According to ωB97M-V/SMD//B3LYP-D4 with no outer waters, aqueous [Hf(C2H3O2)2(OH)3(H2O)]⁻ (pentagonal bipyramidal, singlet, ligand bound by 3 carboxyl O; ligand, in any protonation state: acetate) has a q_IAO(Hf) of 1.67 e, a mean intrinsic atomic orbital charge per acetate ligand of -0.58 e, an average IAO charge per hydroxide ligand of -0.53 e, a q_IAO(H2O ligand) of 0.07 e and a most positive IAO partial charge among the hydrogen atoms of 0.418 e. At the HSE06 ΔSCF on r2SCAN+rVV10 geometries level, a C atom (bonded to 3 H and Si; one of 3 alike) of intact adsorbed SiMe3(NMe2) on bare zinc-blende ZnS(110) (adsorbate coverage of 0.82 per nm²) (remark: not checked against measurements) shows a shift in carbon 1s binding energy from its value for C bonded to 3 H and one Si in N,N-dimethyltrimethylsilylamine vapour of 0.10 eV. According to harmonic transition-state theory on rev-vdW-DF2, SiH3Cl* dissociation to SiH2Cl* and H* on CH3CH(CH3)O-precovered (4.4 nm⁻²), Si-terminated C54-TiSi2(111) (slab cell with a surface area of 1.36 nm²) (remark: this method missed its lab check on clean surfaces' barriers; the layer has a lower arrangement that the search missed; the surface itself rearranges; counts from the reactant's rearranged layer; the top may be too high, as its layer is in a higher form than the reactant's; the search may have missed a lower arrangement of the layer; any barrier to entering the layer is left out) has a log10 of the reactive sticking coefficient at 300 °C, neglecting site blocking by the layer of -6.3. According to r2SCAN+rVV10 + spin-orbit coupling, B interstitial within a freestanding 1T-SnS2 monolayer (remark: such values missed their lab check) has an ε(+2/+1) − Ev of -0.21 eV, an Ec − ε(+2/+1) of 2.16 eV and an ε(+2/+1) vs. vacuum of -7.32 eV. According to ωB97M-V/C-PCM//B3LYP-D4, water attack on cluster-modeled SiO2 (SiF3-OSiH3) with Si-O bond rupture in aqueous solution (pure water, 4 explicit water molecules added, via the associative pathway) (remark: this method missed its lab check; in ωB97M-V/SMD it lies below a neighboring minimum, so is no barrier from that side) has a ΔG of TS2 vs. separated reactants (H transfer, 25 °C) of 22.5 kJ mol⁻¹. According to CCSD(T)//ωB97X-D3(BJ), the gas-phase dissociative ionization e⁻ + TeCl(NHtBu) → Te(NHtBu) + Cl⁺ + 2 e⁻ (remark: not checked against measurements) has a reaction threshold energy from thermochemistry at 0 K of 15.65 eV. At the HSE06 on r2SCAN+rVV10 geometries level, the rock salt phase of Al0.75Sc0.25N with compensating vacancies on 2.08% of the cation sites and compensating nitrogen vacancies on 2.08% of the N sites (zero external stress, random alloy modelled by one Al35Sc12N47 SQS) (remark: not checked against measurements) shows a highest occupied level relative to that of the wurtzite phase, aligned at the anions of 0.07 eV and a CBO with respect to the wurtzite phase (anion-aligned, positive if higher than in wurtzite) of 0.09 eV. According to r2SCAN+rVV10, the reaction O(surface) + 2 HBr(g) → 2 Br(surface) + H2O(g) on initially bare monoclinic ZrO2(-111), after replacing 6.8 O per nm² by 2 Br each (1.33 nm² cell) (remark: not checked against measurements; a rebuilt layer, which a real surface needn't reach) has an average reaction energy from 5.3 per nm² to this coverage of 0.11 eV.